Compound, Space group, Case, Method, Remark, Result
KNaS2O7, P-1, CB electrons, r2SCAN+SOC, -, "S (600 K, doping 1e+18 cm⁻³) -516 uV/K; S (600 K, doping 1e+19 cm⁻³) -320 uV/K; S (600 K, doping 1e+20 cm⁻³) -141 uV/K"
PbTe, P63/mmc, holes in the valence band, HSE06+SOC, -, "S (600 K, doping 1e+18 cm⁻³) 5 uV/K; S (600 K, doping 1e+19 cm⁻³) 15 uV/K; S (600 K, doping 1e+20 cm⁻³) 93 uV/K; S (600 K, doping 1e+21 cm⁻³) 112 uV/K"
CaAg2SnS4, I-42m, CB electrons, r2SCAN+SOC, -, "S (600 K, doping 1e+18 cm⁻³) -421 uV/K; S (600 K, doping 1e+19 cm⁻³) -230 uV/K; S (600 K, doping 1e+20 cm⁻³) -83 uV/K"
SrSnS2, Cm, holes in the valence band, HSE06+SOC, -, "S (600 K, doping 1e+18 cm⁻³) 441 uV/K; S (600 K, doping 1e+19 cm⁻³) 248 uV/K; S (600 K, doping 1e+20 cm⁻³) 102 uV/K"
Ta2O5, Pmma, holes in the valence band, r2SCAN+SOC, -, "S (600 K, doping 1e+18 cm⁻³) 688 uV/K; S (600 K, doping 1e+19 cm⁻³) 490 uV/K; S (600 K, doping 1e+20 cm⁻³) 295 uV/K; S (600 K, doping 1e+21 cm⁻³) 128 uV/K"
TeSe4, Cc, holes in the valence band, r2SCAN+SOC, "The undoped crystal's own electrons and holes change the coefficient by 10 μV/K or more up to 10¹⁸ per cm³ at 600 K and up to 10¹⁹ at 900 K, and the second set's often at heavier doping and lower temperature too. Those values hang on the gap, and on giving electrons and holes the same relaxation time. r2SCAN usually makes a gap too narrow. HSE06 gives these bands a gap of 1.09 eV", "S (600 K, doping 1e+18 cm⁻³) 592 uV/K; S (600 K, doping 1e+19 cm⁻³) 432 uV/K; S (600 K, doping 1e+20 cm⁻³) 236 uV/K; S (600 K, doping 1e+21 cm⁻³) 58 uV/K"
RbPbPS4, P212121, CB electrons, HSE06+SOC, -, "S (600 K, doping 1e+18 cm⁻³) -628 uV/K; S (600 K, doping 1e+19 cm⁻³) -430 uV/K; S (600 K, doping 1e+20 cm⁻³) -235 uV/K; S (600 K, doping 1e+21 cm⁻³) -84 uV/K"
PtS2, R-3m, electrons, r2SCAN+SOC, "The undoped crystal's own electrons and holes change the coefficient by 10 μV/K or more up to 10¹⁸ per cm³ at 900 K, and the second set's often at heavier doping and lower temperature too. Those values hang on the gap, and on giving electrons and holes the same relaxation time. r2SCAN usually makes a gap too narrow. HSE06 gives these bands a gap of 1.77 eV", "S (600 K, doping 1e+18 cm⁻³) -699 uV/K; S (600 K, doping 1e+19 cm⁻³) -501 uV/K; S (600 K, doping 1e+20 cm⁻³) -307 uV/K; S (600 K, doping 1e+21 cm⁻³) -137 uV/K"
SbS2, C2/m, CB electrons, r2SCAN+SOC, -, "S (600 K, doping 1e+18 cm⁻³) -601 uV/K; S (600 K, doping 1e+19 cm⁻³) -402 uV/K; S (600 K, doping 1e+20 cm⁻³) -206 uV/K; S (600 K, doping 1e+21 cm⁻³) -64 uV/K"
Sr2BiAlS5, Cmc21, holes in the valence band, HSE06+SOC, -, "S (600 K, doping 1e+18 cm⁻³) 679 uV/K; S (600 K, doping 1e+19 cm⁻³) 481 uV/K; S (600 K, doping 1e+20 cm⁻³) 286 uV/K; S (600 K, doping 1e+21 cm⁻³) 108 uV/K"
AgCoS2, R-3m, holes in the valence band, HSE06+SOC, -, "S (600 K, doping 1e+18 cm⁻³) 608 uV/K; S (600 K, doping 1e+19 cm⁻³) 412 uV/K; S (600 K, doping 1e+20 cm⁻³) 230 uV/K; S (600 K, doping 1e+21 cm⁻³) 88 uV/K"
TbIrSi3, I4mm, holes in the valence band, r2SCAN+SOC, "The undoped crystal's own electrons and holes change the coefficient by 10 μV/K or more up to 10²¹ per cm³ at 300 K, up to 10²¹ at 600 K and up to 10²¹ at 900 K, and the second set's often at heavier doping and lower temperature too. Those values hang on the overlap, and on giving electrons and holes the same relaxation time. In the DFT code and without spin-orbit coupling, HSE06 gives these bands no gap", "S (600 K, doping 1e+18 cm⁻³) 4 uV/K; S (600 K, doping 1e+19 cm⁻³) 4 uV/K; S (600 K, doping 1e+20 cm⁻³) 4 uV/K; S (600 K, doping 1e+21 cm⁻³) 5 uV/K"